DFT results

compound; symmetry; case; method; remark; result
Ir3La2PdSi4; P-4m2, no. 115; neutral lanthanum vacancy, periodic cell with 30 atoms; r²SCAN; -; density of states within about 0.4 eV of the Fermi level 0.572 states/eV per atom
MnPtCuAl; F-43m; -; SevenNet-0 (machine-learned potential); -; lowest optical phonon at the zone centre (negative if imaginary) 108.7 cm⁻¹
TiNbSi; P31m; Mg substituting for Ti, 1 in 9; PET-OMat-S (machine-learned potential); -; substitution energy 1.3 eV
(11-20)-oriented ordered K1.5Na1.5Bi surface; P3m1, no. 156; t_film = 8.4 Å; HSE; -; electron affinity 2.6 eV
(010)-oriented BaBi3Pt surface; Pmn21, no. 31; t_film = 6.5 Å; r²SCAN; -; density of states within about 0.2 eV of the Fermi level 0.710 states/eV per atom
CaIr2NbTi; I-4m2, no. 119; scandium-on-calcium substitution, 1-in-5 replacement; HSE; -; density of states within about 0.4 eV of the Fermi level 0.480 states/eV per atom
(010)-oriented AlAs3Ga2 surface; Cc, no. 9; t_film = 6.9 Å; HSE; -; theoretical smallest direct gap 2.000 eV
S4Ti5; I4/m, no. 87; nitrogen-on-sulfur substitution, 1-in-12 replacement; SOGGA; -; density of states within about 0.4 eV of the Fermi level 0.746 states/eV per atom
chalcopyrite Sb2SiZn; -; arsenic-on-antimony substitution, 1-in-32 replacement; PET-MAD-S 1.6 (machine-learned potential); -; substitution energy -0.3 eV
YIr3; C2/m; (100) surface, 12.9 Å film; r2SCAN+rVV10; -; density of states within about 0.2 eV of the Fermi level 0.879 states/eV per atom
L12-ordered CoPt3; -; beryllium-on-cobalt substitution, 1-in-8 replacement; GGA-PBEsol; doubtful; net spin moment of the cell 18.96 μB
Cu3AsS4; I-42m; Bi substituting for As, 1 in 4; r²SCAN; -; density of states within about 0.4 eV of the Fermi level 0.341 states/eV per atom
(100)-oriented ordered Cd0.6Zn0.4S surface; C2, no. 5; t_film = 4.5 Å; GGA-PBEsol; -; electron affinity 4.1 eV
S5Se2TeZr4; Cm, no. 8; -; HSE06+D3(BJ); -; theoretical band gap 0.9 eV
(101)-oriented Sb2SiV4 surface; I4/mcm, no. 140; t_film = 8.4 Å; MACE-MPA-0 (machine-learned potential); -; surface energy 1.4 J/m²
(100)-oriented Al3As5B2 surface; I-4m2, no. 119; t_film = 5.6 Å; r²SCAN; -; "mean distance to the nearest neighbour 2.214 Å; distance between the film's outermost nuclei 4.534 Å; shortest distance between two atoms 1.681 Å"
Mg3Ru3Ga2B; P31m; Hg substituting for Ga, 1 in 6; r²SCAN; -; density of states within about 0.4 eV of the Fermi level 0.585 states/eV per atom
IN2Sr2; C2/c, no. 15; oxygen-on-nitrogen substitution, 1-in-12 replacement; r²SCAN; -; "lattice constant a 15.82 Å; lattice constant b 4.270 Å; lattice constant c 6.987 Å; mean distance from the doped site to its nearest neighbour 1.481 Å; change in volume per atom -0.299 %"
Mo4SSe6Te; P3m1; -; HSE06+D3(BJ); -; "theoretical widest gap near the Fermi level 0.606 eV; theoretical gap between filled and empty levels 0.606 eV"
CdF4Ni; Cmmm, no. 65; -; HSE; -; mean electron mass 0.49 electron masses
Pt2S3Se3V; Cm, no. 8; 2D sheet, 1-layer-thick film; HSE06+D3(BJ); -; net moment 0.1 μB per atom
AgAu2CuGa4O8; C2/m, no. 12; -; OFR2; doubtful: it includes the strain energy of another functional's geometry; energy of mixing from AgAu3Ga4O8 and Cu3AgGa4O8 in the R-3m structure 1.203 meV/atom
(11-20)-oriented BiInSn surface; P3m1, no. 156; t_film = 3.4 Å; r2SCAN+SOC; doubtful; density of states within about 0.2 eV of the Fermi level 0.514 states/eV per atom
(001)-oriented C2Ti2V surface; C2/m, no. 12; t_film = 22.1 Å; r²SCAN; -; "mean distance to the nearest neighbour 1.997 Å; distance between the film's outermost nuclei 20.78 Å; shortest distance between two atoms 1.807 Å"
Au2Y; I4/mmm, no. 139; zinc-on-gold substitution, 1-in-18 replacement; r²SCAN; -; "lattice constant a 3.720 Å; lattice constant c 9.022 Å; mean distance from the doped site to its 10 nearest neighbours 2.996 Å; change in volume per atom -0.211 %"
(10-10)-oriented Ge2Rh3Zr surface; P63/mmc, no. 194; t_film = 3.7 Å; r²SCAN; -; density of states within about 0.2 eV of the Fermi level 0.706 states/eV per atom
Bi5SbSe2Te7; P1; neutral Bi-on-Te antisite (site 6 of 7), 30-atom cell, from the pure elements; HSE06+D3(BJ); doubtful: it includes the strain energy of another functional's geometry; defect formation energy 1.5 eV
Rb2SiS3; C2/m; Se substituting for S (site 1 of 3), 16.7% Se; DD-RSH-CAM; -; "theoretical widest gap near the Fermi level 5.022 eV; theoretical gap between filled and empty levels 5.022 eV"
Sr2Pt3NiAl4; C222; La substituting for Sr, 1 in 6; r²SCAN; -; density of states within about 0.4 eV of the Fermi level 0.534 states/eV per atom
Mo2ReSe8W; Pm, no. 6; -; r2SCAN+D3(BJ); -; mean spacing of the layers 6.458 Å
Sc3PtZn3Si2; P-62m; (10-10) surface, 22.5 Å film; DFT-LDA; -; theoretical band gap 0.0 eV
BiCuZn; F-43m, no. 216; -; HISS; -; theoretical band gap 0.0 eV